With DFT-HSE06, we obtain for the (0001) surface of WMo3Se8 (P-6m2) (ending in Se over Mo, Se, Se and W, from the bulk band edges) an E$_{vac}$ − E$_{CBM}$ of 3.94 eV.
Calculations on a (110) slab of cubic Mg$_2$Ge (top layer Mg$_2$Ge, then Mg$_2$Ge, from the bulk band edges) with DFT-r2SCAN yield an ionisation energy of 4.03 eV.